| compound | space group | method | result |
|---|---|---|---|
| HgI3 | C2 | HSE | calculated Eg^dir 2.49 eV; calculated band gap in the presence of spin-orbit coupling 2.15 eV; calculated spin-orbit-corrected direct band-gap energy 2.18 eV |
| Tl3Cu2NiF9 | No. 164 | r2SCAN+U | density of states at the Fermi level with spin-orbit coupling 0.11 per eV per atom |
| Ba2LaAl2Sb4 | No. 12 | r2SCAN+rVV10 | 11 component of the elastic stiffness tensor in Voigt notation 69.2 GPa; 12 component of the elastic stiffness tensor in Voigt notation 22.2 GPa; 13 component of the elastic stiffness tensor in Voigt notation 21.9 GPa; 22 component of the elastic stiffness tensor in Voigt notation 61.4 GPa; 23 component of the elastic stiffness tensor in Voigt notation 34.3 GPa; 33 component of the elastic stiffness tensor in Voigt notation 61.2 GPa |
| YSc3Ru2 | P4/mmm | r²SCAN | Drude plasma energy ħΩ_p 3.59 eV; rms Fermi velocity ⟨v_F²⟩^(1/2) 3.80 ×10⁵ m/s; ρ0 × λ 15.6 ×10⁻¹⁶ Ω m²; lowest plasma frequency ωp 3.27 eV; plasma frequency along the direction where it is highest 3.74 eV; product of resistivity and electron mean free path along the most favourable axis 14.7 ×10⁻¹⁶ Ω m² |